Computed values

Task: estimate the DFT-r2SCAN result for Ra$_3$In$_2$UO$_9$ (P$\bar{3}$m1).
Answer: field gradient Vzz (In) 1.65 ×10²¹ V/m², field gradient's asymmetry (In) 0.00, quadrupole coupling size (In) 30.9 MHz, highest NQR line (In) 5.14 MHz, field gradient Vzz (U) 3.47 ×10²¹ V/m² and field gradient's asymmetry (U) 0.00

Q: What does r2SCAN+U give for TlNiInF6 (P312)?
A: The field gradient Vzz (In) is 4.40 ×10²¹ V/m², the field gradient's asymmetry (In) is 0.00, the quadrupole coupling size (In) is 82.2 MHz, the highest NQR line (In) is 13.7 MHz, the field gradient Vzz (F) is -7.08 ×10²¹ V/m² and the field gradient's asymmetry (F) is 0.75.

Task: estimate the r2SCAN+rVV10 result for Rb$_2$KCaCl$_5$ (Immm).
Answer: field gradient Vzz (Rb) -3.58 ×10²¹ V/m², field gradient's asymmetry (Rb) 0.12, quadrupole coupling size (Rb) 11.6 MHz, highest NQR line (Rb) 5.80 MHz, field gradient Vzz (K) -0.70 ×10²¹ V/m² and field gradient's asymmetry (K) 0.96

Task: estimate the DFT-r2SCAN result for Hf$_4$PdAg (P4/mmm).
Answer: field gradient Vzz (Pd) -6.84 ×10²¹ V/m², field gradient's asymmetry (Pd) 0.00, quadrupole coupling size (Pd) 109 MHz, highest NQR line (Pd) 32.7 MHz, field gradient Vzz (Ag) -7.03 ×10²¹ V/m² and field gradient's asymmetry (Ag) 0.00

Task: estimate the DFT-r2SCAN result for BaPtAu$_3$ (P6$_3$/mmc).
Answer: field gradient Vzz (Ba) -6.88 ×10²¹ V/m², field gradient's asymmetry (Ba) 0.00, quadrupole coupling size (Ba) 39.2 MHz and highest NQR line (Ba) 19.6 MHz

Q: What does DFT-r2SCAN give for BaRhZn$_3$ (Pm$\bar{3}$m)?
A: The field gradient Vzz (Ba) is 0.00 ×10²¹ V/m², the field gradient Vzz (Rh) is 0.00 ×10²¹ V/m², the field gradient Vzz (Zn) is -12.4 ×10²¹ V/m², the field gradient's asymmetry (Zn) is 0.00, the quadrupole coupling size (Zn) is 36.6 MHz and the highest NQR line (Zn) is 11.0 MHz.

Q: What does r2SCAN+rVV10 give for Y$_4$Se$_2$S (R$\bar{3}$m)?
A: The field gradient Vzz (Se) is 2.11 ×10²¹ V/m², the field gradient's asymmetry (Se) is 0.00, the field gradient Vzz (S) is 0.12 ×10²¹ V/m², the field gradient's asymmetry (S) is 0.00, the quadrupole coupling size (S) is 0.203 MHz and the highest NQR line (S) is 0.101 MHz.

Q: What does DFT-r2SCAN give for ordered Hf$_{0.5}$Zr$_{0.5}$ZnGa (P$\bar{3}$m1)?
A: The field gradient Vzz (Hf) is -24.2 ×10²¹ V/m², the field gradient's asymmetry (Hf) is 0.00, the quadrupole coupling size (Hf) is 1969 MHz, the highest NQR line (Hf) is 422 MHz, the field gradient Vzz (Zr) is -10.2 ×10²¹ V/m² and the field gradient's asymmetry (Zr) is 0.00.

Task: estimate the DFT-r2SCAN result for Sr$_3$TaO$_6$ (C2/m).
Answer: field gradient Vzz (Ta) 7.09 ×10²¹ V/m², field gradient's asymmetry (Ta) 0.98, quadrupole coupling size (Ta) 543 MHz and highest NQR line (Ta) 105 MHz

Q: What does r2SCAN+U give for CuCrRuO$_6$ (Cc)?
A: The field gradient Vzz (Cu) is -16.8 ×10²¹ V/m², the field gradient's asymmetry (Cu) is 0.19, the quadrupole coupling size (Cu) is 89.5 MHz, the highest NQR line (Cu) is 45.0 MHz, the field gradient Vzz (Cr) is -3.52 ×10²¹ V/m² and the field gradient's asymmetry (Cr) is 0.15.

Task: estimate the r2SCAN+U result for Ag$_2$MgCoF$_6$ (P2$_1$/c).
Answer: field gradient Vzz (Co) 9.52 ×10²¹ V/m², field gradient's asymmetry (Co) 0.11, quadrupole coupling size (Co) 96.7 MHz and highest NQR line (Co) 20.7 MHz

Task: estimate the DFT-r2SCAN result for RhSbS (P2$_1$3).
Answer: field gradient Vzz (Rh) -2.85 ×10²¹ V/m², field gradient's asymmetry (Rh) 0.00, field gradient Vzz (Sb) 39.4 ×10²¹ V/m², field gradient's asymmetry (Sb) 0.00, quadrupole coupling size (Sb) 517 MHz and highest NQR line (Sb) 155 MHz